Within r2SCAN on r2SCAN+rVV10 geometries, a surface O atom (bonded to 2 H and Hf; donating an H bond to O; 0.4 Å above the adsorbate-free surface's top heavy atom) beside reacted EtCOOH (split into C3H5O2 (on Hf) and H (on O)) on hydroxyl-covered monoclinic HfO2(-111) with OH densities of 2.3 nm⁻² (terminal) and 2.3 nm⁻² (bridging) (coverage 0.76 per nm²) (remark: other products may be lower) is found to have a Bader atomic charge q(O) in the electronic ground state of -1.35 e and a Q_Bader of O (final state, incl. core-hole charge) of -0.99 e.
Shear displacement of 1/2[1-10] across the (111) slip plane in Si (Fd-3m, #227) (in the shuffle set, under 2% tensile biaxial strain in the plane) was studied in DFT (r2SCAN) (remark: not checked against measurements), where its γus (normal relaxation only) equals 1894 mJ/m², its fractional slip displacement at the energy maximum, relaxed only along the plane normal equals 0.5 and its ideal shear strength (atoms relaxed only normal to the slip plane) equals 16.68 GPa.
Within binary-encounter-Bethe (BEB) theory on Hartree-Fock orbitals with an ωB97M-V threshold, gaseous IrS3 (name: iridium trisulfide) (remark: not checked against measurements; its ionization threshold is unsure; Hartree-Fock's electronic state may differ from DFT's; spin-contaminated) is found to have a maximum of the total ionization cross section σ_ion(E) for electron collisions of 14.9 Å² and an incident electron energy at maximum ionization cross section of 66 eV.
Y in place of Hf at the 180° domain wall on (010) in polar orthorhombic (Pca21) HfO2 (with the tetragonal pattern kept and the polar layers in register, at -1% biaxial strain across the polar axis, charge -1, defect at (0, 0, 0) of the non-polar parent's cell, one defect per 53 Å² of wall, wall moving with oxygen staying in its cation tetrahedron) was studied in r2SCAN+rVV10 (remark: not checked against measurements; uncorrected for its images' field, which can attract the wall), where its overall migration barrier of the domain wall past the defect in the easier direction equals 0.445 eV and its largest overall uphill energy for the domain wall to get past the defect, harder of the two directions equals 0.521 eV.